DFT results

According to AMSET without the carriers' screening of phonons (r²SCAN's bands fitted to HSE06's, with spin-orbit coupling), MgHg3As16 (space group P1) (temperature: 600, bands: hse06, carriers: electrons, doping: 19) has a mobility of electrons at 600 K by AMSET of 44 cm²/(V s), a mobility of electrons at 600 K by AMSET along the second-best axis of 42 cm²/(V s), a share of polar phonons in the pure crystal's scattering of electrons at 600 K of 94 %, a rate at which polar phonons scatter electrons in the pure crystal at 600 K of 73.4 per ps, a mobility with 10¹⁹ electrons per cm³ at 600 K by AMSET of 38 cm²/(V s) and a conductivity with 10¹⁹ electrons per cm³ at 600 K by AMSET of 61 S/cm.